First-principles data

[r2SCAN+U+rVV10] Cl5 Mo1 Tl3 (No. 39): total magnetic moment per atom = 0.00 Bohr magnetons per atom
[DFT (r2SCAN)] cubic perovskite MgCoH₃: atomic volume = 7.2 Å³/atom
[DFT (r2SCAN)] Na1 Sb1 Se2 (No. 9): electronic contribution to the dielectric constant from r2SCAN = 8.01
[r2SCAN+rVV10] Au1 Li3 S2 (No. 72): ρ_calc = 4.64 g/cm^3, energy relative to competing phases = -4 meV per atom, cohesive energy = 3.63 eV atom⁻¹
[r2SCAN+rVV10] Ir2 O9 Sr3 (No. 5): largest site-resolved magnetic moment = 0.92 μ_B, μ0M = 0.00 T, energy by which FM order is favored over the best competing order = -124.7 meV per magnetic atom
[r2SCAN+rVV10] orthorhombic CuGeO₃: enthalpy of formation = -1.40 eV atom⁻¹
[DFT (r2SCAN)] RbPt2S3 (R-3m): enthalpy of formation = -0.82 eV atom⁻¹
[DFT (PBE)] As2 Fe1 Ge1 (No. 122): ρ_calc = 5.22 g/cm^3, energy relative to competing phases = 295 meV per atom, cohesive energy = 3.55 eV atom⁻¹, N(EF) = 0.76 per eV per atom
[DFT (r2SCAN)] Th3Ni2PtAl3 (P-62m): ρ_calc = 10.07 g/cm^3, cohesive energy = 5.62 eV atom⁻¹, N(EF) = 0.359 per eV per atom
[r2SCAN+U] Bi1 Fe1 O3 (No. 55): largest site-resolved magnetic moment = 3.75 μ_B, μ0M = 0.00 T, energy by which FM order is favored over the best competing order = -246 meV per magnetic atom [experiment: Bi1 Fe1 O3 (R3c): ordered moment 3.75 μB (for Fe), saturation magnetisation 0.03213 T (298 K, weak ferromagnetism of thin film, fields up to 10 kOe, VSM)]
[DFT (r2SCAN)] Li2 Ni1 O3 (No. 71): calculated Eg = 0.00 eV
[DFT (r2SCAN)] RbN3 (R-3m): total magnetic moment per atom = 0.00 Bohr magnetons per atom
[the learned potential PET-MAD, at its own relaxed structure and not DFT's] Be2 Ir2 La1 (No. 70): volume V after geometry optimisation with a machine-learned force field = 16.71 Å³/atom, MLIP formation energy (MLIP-relaxed structures) = -0.653 eV atom⁻¹, ΔE_MLIP vs. competing phases (all phases MLIP-relaxed) = 24 meV per atom
[DFT (r2SCAN)] Cl7 K1 Mo2 (No. 5): largest site-resolved magnetic moment = 1.70 μ_B, μ0M = 0.00 T
[r2SCAN+U+rVV10] Bi2 Ga1 Mn1 O6 (No. 15): atomic volume = 12.1 Å³/atom
[DFT (r2SCAN)] K1 Mo3 Te3 (No. 176): atomic volume = 27.4 Å³/atom
[DFT (r2SCAN)] Ce2SbO2 (I4/mmm): enthalpy of formation = -2.92 eV atom⁻¹
[GW (G₀W₀@r2SCAN)] Br1 H2 Tb1 (No. 166) (remark: 4f levels left out): calculated Eg = 3.29 eV
[r2SCANh] Ag1 Bi2 Br3 O2 (No. 44): enthalpy of formation = -0.96 eV atom⁻¹
[DFT (r2SCAN)] ScWN3 (Pna21): ρ_calc = 8.16 g/cm^3, cohesive energy = 6.38 eV atom⁻¹
[r2SCAN+rVV10] Ba3 Br1 O5 Tl2 (No. 123): atomic volume = 21.6 Å³/atom
[r2SCAN+rVV10] Cl4 F2 Rb2 Ru1 (No. 12): atomic volume = 24.3 Å³/atom
[hybrid DFT (HSE06)] Ba3CdTa2O9 (P-3m1): total magnetic moment per atom = 0.00 Bohr magnetons per atom
[DFT (r2SCAN)] Al1 Re1 Si1 (No. 43): atomic volume = 13.4 Å³/atom